DFT results

At the DFT-HSE06 level, the Mg vacancy in rock-salt magnesium monoxide (charge +1, spin 3/2, about C2v symmetry, nucleus: Mg with 6 O at 2.06 to 2.13 Å, 2.12 Å from the atom with the most spin, mean of 2 alike) (remark: HSE06, which gave the structure, may spread the hole too far; the isotropic part lacks core polarization) shows a ²⁵Mg isotropic hyperfine coupling constant of 1.26 MHz and an axial component b of the ²⁵Mg hyperfine tensor (A_∥ = A_iso + 2b) of 0.07 MHz.